{"formula": "Sc2MnNiO6(010) surface", "sg": "P2_1/c", "case": "film thickness 10.7 Å", "xc": "r2SCAN+rVV10", "remark": "not the ground state; doubtful: it includes the strain energy of another functional's geometry", "surface energy [J/m²]": 1.97}
{"formula": "CaPdAs2(001) surface", "sg": "Cmcm", "case": "film thickness 9.3 Å", "xc": "HSE03", "remark": "doubtful: it includes the strain energy of another functional's geometry", "surface energy [J/m²]": 0.64}
{"formula": "Rb2LiVS4(010) surface", "sg": "Fddd", "case": "film thickness 9.8 Å", "xc": "CHGNet 0.3.0+D3(BJ) (machine-learned potential)", "surface energy [J/m²]": 0.28}
{"formula": "RbKSb2S4(100) surface", "sg": "C2", "case": "film thickness 19.0 Å", "xc": "DFT-LDA", "electron affinity [eV]": 3.43}
{"formula": "Nb2RhAu2", "sg": "Immm", "xc": "r2SCAN meta-GGA", "density of states within about 0.2 eV of the Fermi level [states/eV per atom]": 0.671}
{"formula": "CoIrRu16", "sg": "C2/m", "xc": "GFN1-xTB (tight binding)", "volume [Å³ per atom]": 13.9}
{"formula": "tin ditelluride(0001) surface", "sg": "P-3m1", "case": "film thickness 17.1 Å", "xc": "PET-OMat-S (machine-learned potential)", "surface energy [J/m²]": 0.13}
{"formula": "PbAt2", "sg": "P6_3mc", "case": "2D slab, number of layers: 1", "xc": "r2SCAN+rVV10", "hole mass (harmonic mean over directions) [m_e]": 0.970}
{"formula": "Ag3Al5(010) surface", "sg": "Cm", "case": "film thickness 4.4 Å", "xc": "HSE06 hybrid DFT", "density of states within about 0.2 eV of the Fermi level [states/eV per atom]": 0.282}
{"formula": "LiScI4", "sg": "C2/m", "xc": "TM", "remark": "doubtful: it includes the strain energy of another functional's geometry", "formation energy [eV per atom]": -1.49}
{"formula": "SrSn2Te3(11-20) surface", "sg": "P-3m1", "case": "film thickness 4.5 Å", "xc": "GGA-PBEsol", "surface energy [J/m²]": 0.29}
{"formula": "Cr3Si-type Nb3Si", "case": "Bi_Si defect, Bi doping level: 25%", "xc": "rVV10", "density of states within about 0.4 eV of the Fermi level [states/eV per atom]": 1.038}